First-principles data

Formula; Case; Method; Remark; gas-referenced peak energy of the proposed pathway relative to that on the bare surface [eV]
the reaction BH3* → BH2* + H* on Ir(111) precovered with 2.5 Me-amd per nm²; 1.61 nm² cell, Me-amd: N,N'-dimethylacetamidinate; RPBE//rev-vdW-DF2; "no saddle was found on the path; the clean surface's cell may differ in width; the clean surface's value is doubtful; further bonds break past the saddle; the top lies below the separated reactants or products"; 0.13